Simulation summary

With r²SCAN, we obtain for an interstitial He atom in ordered NiGe₀.₁₂₅Si₀.₈₇₅ in #2 a binding energy of one added He atom of -3.71 eV, a volume that one added He atom takes up of 7.4 Å³ and a change of the cell's net moment with one He atom added of 0.00 μB.
With r²SCAN, we obtain for an interstitial He atom in MoNiP₂ in #194 (remark: in a cell of 24 atoms) a binding energy of one added He atom of -3.64 eV and a volume that one added He atom takes up of 7.0 Å³.
With r²SCAN, we obtain for an interstitial He atom in TaPd₅Au₂ in #139 a binding energy of one added He atom of -3.30 eV, a volume that one added He atom takes up of 12.3 Å³ and a change of the cell's net moment with one He atom added of 0.00 μB.
Calculations on an interstitial He atom in ordered Sc₀.₂₅Al₀.₇₅N in #8 with r²SCAN yield a binding energy of one added He atom of -1.56 eV, a volume that one added He atom takes up of 2.8 Å³ and a change of the cell's net moment with one He atom added of 0.00 μB.
Calculations on an interstitial He atom in Y₂(CN₂)₃ in #12 with r²SCAN yield a binding energy of one added He atom of -0.51 eV, a volume that one added He atom takes up of 2.0 Å³ and a change of the cell's net moment with one He atom added of 0.00 μB.
With r²SCAN, we obtain for an interstitial He atom in NaCl-type CaSe (remark: in a cell of 16 atoms) a binding energy of one added He atom of -1.15 eV and a volume that one added He atom takes up of 7.4 Å³.
Calculations on an interstitial He atom in NiCuAl in #164 with r²SCAN (remark: sensitive to the k-mesh) yield a binding energy of one added He atom of -4.06 eV.
Calculations on interstitial He in TiV2C2 in Immm with r²SCAN yield a binding energy of one added He atom of -2.63 eV, a volume that one added He atom takes up of 4.8 Å³ and a change of the cell's net moment with one He atom added of 0.00 μB.
Calculations on an interstitial He atom in D022 TiAl₃ in #139 with r²SCAN yield a binding energy of one added He atom of -3.49 eV, a volume that one added He atom takes up of 8.4 Å³ and a change of the cell's net moment with one He atom added of 0.00 μB.
With r²SCAN, we obtain for an interstitial He atom in ScHf₅N₆ in #12 (remark: in a cell of 12 atoms) a binding energy of one added He atom of -3.99 eV and a volume that one added He atom takes up of 5.3 Å³.
Calculations on an interstitial He atom in NbRhSi in #62 with r²SCAN yield a binding energy of one added He atom of -4.07 eV, a volume that one added He atom takes up of 5.9 Å³ and a change of the cell's net moment with one He atom added of 0.00 μB.
Calculations on an interstitial He atom in Ti₃NbC₂ in #166 with r²SCAN yield a binding energy of one added He atom of -1.95 eV, a volume that one added He atom takes up of 4.3 Å³ and a change of the cell's net moment with one He atom added of 0.00 μB.
With r²SCAN, we obtain for an interstitial He atom in Fe₂Co₃ in #139 a binding energy of one added He atom of -4.97 eV, a volume that one added He atom takes up of 8.0 Å³ and a change of the cell's net moment with one He atom added of 0.16 μB.
With r²SCAN, we obtain for an interstitial He atom in Pd₅Al₂Si in #55 a binding energy of one added He atom of -3.41 eV, a volume that one added He atom takes up of 15.7 Å³ and a change of the cell's net moment with one He atom added of 0.00 μB.
Calculations on an interstitial He atom in Sr₂Pt₄Si₂As in #119 with r²SCAN yield a binding energy of one added He atom of -1.16 eV, a volume that one added He atom takes up of 4.6 Å³ and a change of the cell's net moment with one He atom added of 0.00 μB.
With r²SCAN, we obtain for an interstitial He atom in Hf₂TiN₃ in #139 a binding energy of one added He atom of -4.12 eV, a volume that one added He atom takes up of 5.7 Å³ and a change of the cell's net moment with one He atom added of 0.00 μB.